We ran DFT-HSE06 on a Si dangling bond (backed by three O) with P in place of the Si near the interface of SiO2 on Si(001) (3.1 Å deep in a-SiO2, measured from interface 1) (remark: one site in one model; shallow levels aren't counted) and found that its stable charge across the gap of Si is 0.00 e.

We ran DFT-r2SCAN on oxygen vacancy (V_O) in the vicinity of the Si4O5N2/Si(001) interface (within a-Si4O5N2, 1.3 Å beyond interface 2, first shell of 2 Si) (remark: one site in one model; shallow levels aren't counted) and found that its stable charge across the gap of Si is 0.00 e.